Simulation summary

Calculations on W in place of Si at the WSi2(110) (tetragonal) / TiN(111) (Ti-terminated) coincidence interface (substituting on the most compressed Si site, one antisite atom per 0.71 nm², matched at 4:9 surface cells, rotated by 0.2°, TiN strained by 1.2% and 0.4%) with r2SCAN meta-GGA (remark: not checked against measurements; an idealized interface, with no sites tried inside the TiN) yield an E_seg relative to a substitutional site in bulk WSi2 (negative if bound) of -1.15 eV.
Calculations on Cu substituting for Si at the (112)[1-10] symmetric tilt grain boundary in C11b WSi2 (substituting on the most compressed Si site, one solute atom per 0.82 nm²) with r2SCAN meta-GGA (remark: not checked against measurements) yield an E_seg relative to a substitutional site in bulk WSi2 (negative if bound) of -0.19 eV.